| crystal | space group | experiment | functional | remark | highest optical phonon frequency at Γ [cm^-1] |
|---|---|---|---|---|---|
| rhombohedral graphite (C) | R-3m | C (diamond, Fd-3m): highest zone-centre phonon = 1332 cm⁻¹ (single crystal, T2g, Raman) | r²SCAN+rVV10 | without LO-TO splitting | 1592 |
| NaLa(SO$_{4}$)$_{2}$·H$_{2}$O | P3$_{1}$21, trigonal | - | r2SCAN | has imaginary modes; without LO-TO splitting | 3779 |
| Heusler Fe$_{2}$CrSi | - | - | r2SCAN | without LO-TO splitting | 352 |
| trigonal iron thiogallate | - | - | r²SCAN+rVV10 | without LO-TO splitting | 450 |
| Ba$_{3}$V$_{2}$O$_{3}$S$_{4}$ | P6$_{3}$, hexagonal | - | r2SCAN | without LO-TO splitting | 848 |
| Ba$_{2}$RuOF$_{6}$ | Cc, monoclinic | - | r2SCAN | without LO-TO splitting | 809 |
| Cs$_{3}$Y$_{2}$(NH$_{2}$)$_{9}$ | R-3c, rhombohedral | - | r2SCAN | has imaginary modes; without LO-TO splitting | 3555 |
| GaVF$_{3}$ | Pm-3m, cubic | - | r²SCAN+U | has imaginary modes; without LO-TO splitting | 482 |
| AuCs3Te2 | R-3c | - | r²SCAN+rVV10 | without LO-TO splitting | 192 |
| Ca$_{3}$Se$_{2}$S | P-3m1, trigonal | - | r²SCAN+rVV10 | without LO-TO splitting | 293 |
| copper strontium tin selenide | I222, orthorhombic | - | r²SCAN+rVV10 | has imaginary modes; without LO-TO splitting | 271 |
| Ca2InSbO6 | P21/c | - | r2SCAN | without LO-TO splitting | 720 |